DFT results

tetragonal Mo3Si4 [I4/mmm], Ne_i center
functional: r²SCAN
remark: with the framework broken
E_b of one added Ne atom: -8.47 eV

triclinic Ni7PdSi8 [P-1], Ne_i center
functional: r²SCAN
remark: with the framework broken
E_b of one added Ne atom: -5.43 eV

monoclinic Ni5B2 [C2/c], Ne_i center
functional: r²SCAN
E_b of one added Ne atom: -5.91 eV
ΔV on adding one Ne atom: 14.4 Å^3
net cell magnetic moment change ΔM for one added Ne atom: 0.00 Bohr magnetons

orthorhombic Sc4Bi3Te [Cmmm], Ne_i center
functional: r2SCAN+rVV10
E_b of one added Ne atom: -2.88 eV
ΔV on adding one Ne atom: 20.5 Å^3
net cell magnetic moment change ΔM for one added Ne atom: 0.00 Bohr magnetons

cubic MgHf3N4 [Pm-3m], Ne_i center
functional: r²SCAN
E_b of one added Ne atom: -7.19 eV
ΔV on adding one Ne atom: 12.4 Å^3
net cell magnetic moment change ΔM for one added Ne atom: 0.00 Bohr magnetons

monoclinic HfZr5N4 [C2/m], Ne_i center
functional: r²SCAN
E_b of one added Ne atom: -4.84 eV
ΔV on adding one Ne atom: 9.6 Å^3
net cell magnetic moment change ΔM for one added Ne atom: 0.00 Bohr magnetons

CaAl2O4 [P21/c], interstitial Ne
functional: r²SCAN
E_b of one added Ne atom: -0.83 eV
ΔV on adding one Ne atom: 23.7 Å^3
net cell magnetic moment change ΔM for one added Ne atom: 0.00 Bohr magnetons

orthorhombic Ta3GaC [Cmcm], Ne_i center
functional: r²SCAN
E_b of one added Ne atom: -6.87 eV
ΔV on adding one Ne atom: 11.0 Å^3
net cell magnetic moment change ΔM for one added Ne atom: 0.00 Bohr magnetons